Calculated properties

With rev-vdW-DF2, we obtain for CH<sub>3</sub>OH* → CH<sub>2</sub>OH* + H* on Mo(110) precovered with 7.1 F/nm² (1.12 nm² surface supercell) (remark: this method missed its lab check on clean surfaces' barriers; the layer rearranges into a higher form than its reference, and a lower one may exist; the barrier may be too high, as the path starts above the reactants' lowest state) a reverse barrier height, E<sub>b</sub>,rev, from products at infinite separation on the surface of 0.83 eV.